DFT results

At the RPBE level, ordered Cs0.5Rb0.5CdF3 [Fm-3m, no. 225] (uniaxial strain ∥ [111]: +2%) (remark: doubtful) shows an orientationally averaged effective hole mass (harmonic average) of 1.018 mₑ. According to vdW-DF-cx, CdS [P63mc, no. 186] has a computed min. direct gap of 1.016 eV. As measured, CdS (sphalerite, F-43m) has a band gap of 2.4 eV. According to SevenNet-0 (machine-learned potential), CuMnSb [I-4m2, no. 119] (uniaxial strain ∥ [110]: +2%) has a mean atomic volume of 19.1 Å³/atom. At the PBEsol level, ordered In0.25Ga0.75P [R3m, no. 160] ((11-20)-plane biaxial strain: +0.8%) shows a strain along the (11-20) plane normal of -0.461 %.